DFT results

According to r²SCAN+D4, ikunolite (Bi₄S₃) (remark: without scattering by electrons; metallic, and in good metals electrons carry most of the heat; the lattice part leaves out scattering by electrons, so may be too high) has a mean lattice thermal conductivity with one isotope of each element at 300 K by the Boltzmann equation in r2SCAN of 1.48 W/(m K) and a lattice thermal conductivity in r2SCAN with dispersion forces at 300 K in the best direction of 2.0 W/(m K).
At the isotropic Eliashberg theory in r²SCAN level, Nb₄ZnSi in P4/mcc shows a superconducting temperature by isotropic Eliashberg theory in r2SCAN, with any correction for spin-orbit coupling of 2.0 K.
According to r2SCAN, Bi₃ScO₆ in R3̄ has a density of 7.95 g/cm³, an energy above competing phases of 59 meV/atom and a cohesive energy of 4.66 eV/atom.
At the HSE06 level, La₃BiO₇ in Cmcm shows a formation energy of -2.75 eV/atom.